DFT results

Task: estimate the DFT-HSE06 result for Ca3AlAs3 (No. 62).
Answer: BTE-calculated κ_latt in the direction of easiest heat flow at 300 K (DFT-HSE06) 3.49 W/m-K

Q: What does DFT-HSE06 give for MnVO4 (Cmcm) (temperature: 300) (remark: without scattering by spins)?
A: The BTE-calculated κ_latt in the direction of easiest heat flow at 300 K (DFT-HSE06) is 10.64 W/m-K, the direction-averaged LTC in the isotopically pure limit at 300 K (phonon BTE at the HSE06 level) is 9.00 W/m-K, the lattice thermal conductivity κa at 300 K (Boltzmann transport, HSE06 hybrid functional) is 9.93 W/m-K, the κL along b at 300 K (BTE, HSE06) is 6.39 W/m-K and the lattice part of the thermal conductivity parallel to c at 300 K (Boltzmann transport theory, HSE06 hybrid DFT) is 10.64 W/m-K.

Task: estimate the DFT-HSE06 result for Ba2MnO3 (No. 15) (temperature: 300) (remark: without scattering by spins).
Answer: BTE-calculated κ_latt in the direction of easiest heat flow at 300 K (DFT-HSE06) 1.89 W/m-K, direction-averaged LTC in the isotopically pure limit at 300 K (phonon BTE at the HSE06 level) 1.69 W/m-K, lattice thermal conductivity κa at 300 K (Boltzmann transport, HSE06 hybrid functional) 1.56 W/m-K, κL along b at 300 K (BTE, HSE06) 1.65 W/m-K and lattice part of the thermal conductivity parallel to c at 300 K (Boltzmann transport theory, HSE06 hybrid DFT) 1.88 W/m-K

Task: estimate the HSE06+D3 result for Bi3Te2Se (No. 164) (temperature: 300) (remark: without scattering by electrons; metallic, and in good metals electrons carry most of the heat; the lattice part leaves out scattering by electrons, so may be too high).
Answer: BTE-calculated κ_latt in the direction of easiest heat flow at 300 K (DFT-HSE06) 2.27 W/m-K, direction-averaged LTC in the isotopically pure limit at 300 K (phonon BTE at the HSE06 level) 1.85 W/m-K, lattice thermal conductivity κa at 300 K (Boltzmann transport, HSE06 hybrid functional) 2.27 W/m-K, κL along b at 300 K (BTE, HSE06) 2.27 W/m-K and lattice part of the thermal conductivity parallel to c at 300 K (Boltzmann transport theory, HSE06 hybrid DFT) 0.98 W/m-K

Q: What does DFT-HSE06 give for SrLa2O4 (No. 227)?
A: The BTE-calculated κ_latt in the direction of easiest heat flow at 300 K (DFT-HSE06) is 7.82 W/m-K.

Q: What does DFT-HSE06 give for LiAgAl2Se4 (No. 82) (temperature: 300)?
A: The BTE-calculated κ_latt in the direction of easiest heat flow at 300 K (DFT-HSE06) is 2.83 W/m-K, the direction-averaged LTC in the isotopically pure limit at 300 K (phonon BTE at the HSE06 level) is 2.78 W/m-K, the 4ph share of the total scattering rate of heat-carrying phonons at 300 K (HSE06 phonon BTE) is 19.9 %, the phonon mean free path at which the normalized cumulative κL reaches 0.5 (BTE with HSE06, T = 300 K) is 105.7 nm, the lattice thermal conductivity κa at 300 K (Boltzmann transport, HSE06 hybrid functional) is 2.83 W/m-K and the κL along b at 300 K (BTE, HSE06) is 2.83 W/m-K.

Task: estimate the DFT-HSE06 result for Ca2Ni3O8 (No. 12).
Answer: BTE-calculated κ_latt in the direction of easiest heat flow at 300 K (DFT-HSE06) 25.56 W/m-K

Q: What does DFT-HSE06 give for CaScO(BO3) (Pnma) (temperature: 300)?
A: The BTE-calculated κ_latt in the direction of easiest heat flow at 300 K (DFT-HSE06) is 4.17 W/m-K, the direction-averaged LTC in the isotopically pure limit at 300 K (phonon BTE at the HSE06 level) is 3.28 W/m-K, the 4ph share of the total scattering rate of heat-carrying phonons at 300 K (HSE06 phonon BTE) is 14.1 %, the phonon mean free path at which the normalized cumulative κL reaches 0.5 (BTE with HSE06, T = 300 K) is 7.9 nm, the lattice thermal conductivity κa at 300 K (Boltzmann transport, HSE06 hybrid functional) is 2.42 W/m-K and the κL along b at 300 K (BTE, HSE06) is 4.17 W/m-K.

Q: What does DFT-HSE06 give for In6WO12 (No. 148) (temperature: 300)?
A: The BTE-calculated κ_latt in the direction of easiest heat flow at 300 K (DFT-HSE06) is 3.46 W/m-K, the direction-averaged LTC in the isotopically pure limit at 300 K (phonon BTE at the HSE06 level) is 3.07 W/m-K, the 4ph share of the total scattering rate of heat-carrying phonons at 300 K (HSE06 phonon BTE) is 6.7 %, the phonon mean free path at which the normalized cumulative κL reaches 0.5 (BTE with HSE06, T = 300 K) is 29.5 nm, the lattice thermal conductivity κa at 300 K (Boltzmann transport, HSE06 hybrid functional) is 2.88 W/m-K and the κL along b at 300 K (BTE, HSE06) is 2.88 W/m-K.

Task: estimate the HSE06+D3 result for CuMnCl3 (No. 148) (temperature: 300) (remark: without scattering by spins).
Answer: BTE-calculated κ_latt in the direction of easiest heat flow at 300 K (DFT-HSE06) 2.27 W/m-K, direction-averaged LTC in the isotopically pure limit at 300 K (phonon BTE at the HSE06 level) 1.83 W/m-K, lattice thermal conductivity κa at 300 K (Boltzmann transport, HSE06 hybrid functional) 2.27 W/m-K, κL along b at 300 K (BTE, HSE06) 2.27 W/m-K and lattice part of the thermal conductivity parallel to c at 300 K (Boltzmann transport theory, HSE06 hybrid DFT) 0.93 W/m-K

Task: estimate the DFT-HSE06 result for Ti2VO4 (No. 43) (temperature: 300) (remark: without scattering by spins).
Answer: BTE-calculated κ_latt in the direction of easiest heat flow at 300 K (DFT-HSE06) 12.59 W/m-K, direction-averaged LTC in the isotopically pure limit at 300 K (phonon BTE at the HSE06 level) 9.96 W/m-K, lattice thermal conductivity κa at 300 K (Boltzmann transport, HSE06 hybrid functional) 9.31 W/m-K, κL along b at 300 K (BTE, HSE06) 7.83 W/m-K and lattice part of the thermal conductivity parallel to c at 300 K (Boltzmann transport theory, HSE06 hybrid DFT) 12.59 W/m-K

Q: What does DFT-HSE06 give for Na2CdSnS4 (No. 82)?
A: The BTE-calculated κ_latt in the direction of easiest heat flow at 300 K (DFT-HSE06) is 2.52 W/m-K.

Task: estimate the DFT-HSE06 result for Li3As (P63/mmc) (temperature: 300).
Answer: BTE-calculated κ_latt in the direction of easiest heat flow at 300 K (DFT-HSE06) 3.42 W/m-K, direction-averaged LTC in the isotopically pure limit at 300 K (phonon BTE at the HSE06 level) 3.40 W/m-K, 4ph share of the total scattering rate of heat-carrying phonons at 300 K (HSE06 phonon BTE) 11.3 %, phonon mean free path at which the normalized cumulative κL reaches 0.5 (BTE with HSE06, T = 300 K) 15.7 nm, lattice thermal conductivity κa at 300 K (Boltzmann transport, HSE06 hybrid functional) 3.42 W/m-K and κL along b at 300 K (BTE, HSE06) 3.42 W/m-K

Task: estimate the DFT-HSE06 result for rock-salt magnesia.
Answer: BTE-calculated κ_latt in the direction of easiest heat flow at 300 K (DFT-HSE06) 54.28 W/m-K

Task: estimate the DFT-HSE06 result for Mg2NbN3 (No. 15).
Answer: BTE-calculated κ_latt in the direction of easiest heat flow at 300 K (DFT-HSE06) 31.86 W/m-K and relative increase in HSE06 κph at T = 300 K with all elements monoisotopic 1.21 %

Task: estimate the DFT-HSE06 result for sulvanite-type copper vanadium telluride (No. 215).
Answer: BTE-calculated κ_latt in the direction of easiest heat flow at 300 K (DFT-HSE06) 5.28 W/m-K

Q: What does DFT-HSE06 give for chalcopyrite CuBS2 (temperature: 300)?
A: The BTE-calculated κ_latt in the direction of easiest heat flow at 300 K (DFT-HSE06) is 12.04 W/m-K, the direction-averaged LTC in the isotopically pure limit at 300 K (phonon BTE at the HSE06 level) is 11.00 W/m-K, the 4ph share of the total scattering rate of heat-carrying phonons at 300 K (HSE06 phonon BTE) is 9.0 %, the phonon mean free path at which the normalized cumulative κL reaches 0.5 (BTE with HSE06, T = 300 K) is 220.4 nm, the lattice thermal conductivity κa at 300 K (Boltzmann transport, HSE06 hybrid functional) is 10.24 W/m-K and the κL along b at 300 K (BTE, HSE06) is 10.24 W/m-K.

Task: estimate the DFT-HSE06 result for chalcopyrite BeSiAs2 (temperature: 300).
Answer: BTE-calculated κ_latt in the direction of easiest heat flow at 300 K (DFT-HSE06) 140.45 W/m-K, direction-averaged LTC in the isotopically pure limit at 300 K (phonon BTE at the HSE06 level) 139.75 W/m-K, 4ph share of the total scattering rate of heat-carrying phonons at 300 K (HSE06 phonon BTE) 14.5 %, phonon mean free path at which the normalized cumulative κL reaches 0.5 (BTE with HSE06, T = 300 K) 437.2 nm, lattice thermal conductivity κa at 300 K (Boltzmann transport, HSE06 hybrid functional) 137.28 W/m-K and κL along b at 300 K (BTE, HSE06) 137.28 W/m-K

Task: estimate the DFT-HSE06 result for Hg2ZnTe3 (No. 44) (temperature: 300).
Answer: BTE-calculated κ_latt in the direction of easiest heat flow at 300 K (DFT-HSE06) 1.54 W/m-K, direction-averaged LTC in the isotopically pure limit at 300 K (phonon BTE at the HSE06 level) 1.41 W/m-K, 4ph share of the total scattering rate of heat-carrying phonons at 300 K (HSE06 phonon BTE) 27.9 %, phonon mean free path at which the normalized cumulative κL reaches 0.5 (BTE with HSE06, T = 300 K) 78.7 nm, lattice thermal conductivity κa at 300 K (Boltzmann transport, HSE06 hybrid functional) 1.54 W/m-K and κL along b at 300 K (BTE, HSE06) 1.33 W/m-K

Q: What does DFT-HSE06 give for Na3Cu2FeO6 (No. 12) (temperature: 300, grain: 50) (remark: without scattering by spins)?
A: The BTE-calculated κ_latt in the direction of easiest heat flow at 300 K (DFT-HSE06) is 6.38 W/m-K, the direction-averaged LTC in the isotopically pure limit at 300 K (phonon BTE at the HSE06 level) is 4.42 W/m-K, the lattice thermal conductivity κa at 300 K (Boltzmann transport, HSE06 hybrid functional) is 3.59 W/m-K, the κL along b at 300 K (BTE, HSE06) is 6.38 W/m-K and the lattice part of the thermal conductivity parallel to c at 300 K (Boltzmann transport theory, HSE06 hybrid DFT) is 3.11 W/m-K.

Q: What does DFT-HSE06 give for Mg2CdZnS4 (No. 121)?
A: The BTE-calculated κ_latt in the direction of easiest heat flow at 300 K (DFT-HSE06) is 11.54 W/m-K.

Task: estimate the DFT-HSE06 result for LiSnP (P63mc) (temperature: 300).
Answer: BTE-calculated κ_latt in the direction of easiest heat flow at 300 K (DFT-HSE06) 9.02 W/m-K, direction-averaged LTC in the isotopically pure limit at 300 K (phonon BTE at the HSE06 level) 7.48 W/m-K, 4ph share of the total scattering rate of heat-carrying phonons at 300 K (HSE06 phonon BTE) 12.5 %, phonon mean free path at which the normalized cumulative κL reaches 0.5 (BTE with HSE06, T = 300 K) 53.7 nm, lattice thermal conductivity κa at 300 K (Boltzmann transport, HSE06 hybrid functional) 9.02 W/m-K and κL along b at 300 K (BTE, HSE06) 9.02 W/m-K

Q: What does HSE06+D3 give for TlPt2S3 (No. 164) (temperature: 300)?
A: The BTE-calculated κ_latt in the direction of easiest heat flow at 300 K (DFT-HSE06) is 4.32 W/m-K, the direction-averaged LTC in the isotopically pure limit at 300 K (phonon BTE at the HSE06 level) is 3.26 W/m-K, the 4ph share of the total scattering rate of heat-carrying phonons at 300 K (HSE06 phonon BTE) is 8.1 %, the phonon mean free path at which the normalized cumulative κL reaches 0.5 (BTE with HSE06, T = 300 K) is 22.0 nm, the lattice thermal conductivity κa at 300 K (Boltzmann transport, HSE06 hybrid functional) is 4.32 W/m-K and the κL along b at 300 K (BTE, HSE06) is 4.32 W/m-K.

Task: estimate the DFT-HSE06 result for Ag2BeSiTe4 (I-4) (temperature: 300).
Answer: BTE-calculated κ_latt in the direction of easiest heat flow at 300 K (DFT-HSE06) 1.96 W/m-K, direction-averaged LTC in the isotopically pure limit at 300 K (phonon BTE at the HSE06 level) 1.89 W/m-K, 4ph share of the total scattering rate of heat-carrying phonons at 300 K (HSE06 phonon BTE) 17.1 %, phonon mean free path at which the normalized cumulative κL reaches 0.5 (BTE with HSE06, T = 300 K) 78.0 nm, lattice thermal conductivity κa at 300 K (Boltzmann transport, HSE06 hybrid functional) 1.96 W/m-K and κL along b at 300 K (BTE, HSE06) 1.96 W/m-K

Q: What does DFT-HSE06 give for CuIn3Se5 (No. 1)?
A: The BTE-calculated κ_latt in the direction of easiest heat flow at 300 K (DFT-HSE06) is 3.32 W/m-K.

Q: What does DFT-HSE06 give for CuMgInTe3 (No. 122) (temperature: 300)?
A: The BTE-calculated κ_latt in the direction of easiest heat flow at 300 K (DFT-HSE06) is 5.84 W/m-K, the direction-averaged LTC in the isotopically pure limit at 300 K (phonon BTE at the HSE06 level) is 5.50 W/m-K, the 4ph share of the total scattering rate of heat-carrying phonons at 300 K (HSE06 phonon BTE) is 17.9 %, the phonon mean free path at which the normalized cumulative κL reaches 0.5 (BTE with HSE06, T = 300 K) is 128.4 nm, the lattice thermal conductivity κa at 300 K (Boltzmann transport, HSE06 hybrid functional) is 5.84 W/m-K and the κL along b at 300 K (BTE, HSE06) is 5.84 W/m-K.

Q: What does DFT-HSE06 give for TaBO4 (I41/amd)?
A: The BTE-calculated κ_latt in the direction of easiest heat flow at 300 K (DFT-HSE06) is 55.76 W/m-K.

Task: estimate the DFT-HSE06 result for SnMo2O8 (No. 13).
Answer: BTE-calculated κ_latt in the direction of easiest heat flow at 300 K (DFT-HSE06) 7.18 W/m-K

Q: What does DFT-HSE06 give for wurtzite-derived Mg2SbN3 (temperature: 300)?
A: The BTE-calculated κ_latt in the direction of easiest heat flow at 300 K (DFT-HSE06) is 48.16 W/m-K, the direction-averaged LTC in the isotopically pure limit at 300 K (phonon BTE at the HSE06 level) is 43.17 W/m-K, the 4ph share of the total scattering rate of heat-carrying phonons at 300 K (HSE06 phonon BTE) is 2.3 %, the phonon mean free path at which the normalized cumulative κL reaches 0.5 (BTE with HSE06, T = 300 K) is 295.2 nm, the lattice thermal conductivity κa at 300 K (Boltzmann transport, HSE06 hybrid functional) is 38.06 W/m-K and the κL along b at 300 K (BTE, HSE06) is 38.87 W/m-K.

Task: estimate the DFT-HSE06 result for Ag2AlBS4 (I-4).
Answer: BTE-calculated κ_latt in the direction of easiest heat flow at 300 K (DFT-HSE06) 1.47 W/m-K

Task: estimate the DFT-HSE06 result for Mg6TeS5 (C2/m).
Answer: BTE-calculated κ_latt in the direction of easiest heat flow at 300 K (DFT-HSE06) 2.24 W/m-K

Q: What does DFT-HSE06 give for double perovskite calcium orthotellurate?
A: The BTE-calculated κ_latt in the direction of easiest heat flow at 300 K (DFT-HSE06) is 3.12 W/m-K.